Mg3CdO4 in Pm-3m by LDA -> volume 10.2 Å³/atom
ordered InAuSb₀.₅AsP₀.₅ in Pmm2, orthorhombic by PW91 -> density of states within about 0.2 eV of the Fermi level 0.401 states/eV per atom